With DFT-LDA, we obtain for WZrS$_{3}$Se in P3m1, #156 (using the WMoS$_{3}$Se cell parameters) (remark: doubtful) a density of states N(E) averaged over approximately E$_{F}$ ± 0.2 eV of 0.237 states/eV per atom.